* pristine W(110), surface W atom (bonded to 10 W, and to 2 C of the adsorbate; 0.1 Å above the adsorbate-free surface's top heavy atom; one of 2 alike) beside the adsorbed product of the step CoCp2 → Co(C5H5)* + C5H5*, areal coverage of 0.88 per square nanometer: r²SCAN+rVV10 (remark: the product may have lower forms) minimum bond distance r_min(W–W) 2.71 angstrom, largest bond length d(W–W) 3.24 angstrom, minimum W–C bond distance to the adsorbed species 2.36 angstrom, maximum bond length r_max(W–C_ads) 2.42 angstrom